Q: What does r2SCAN give for CaY2TiO6 in R3?
A: The E_form is -3.59 eV atom⁻¹.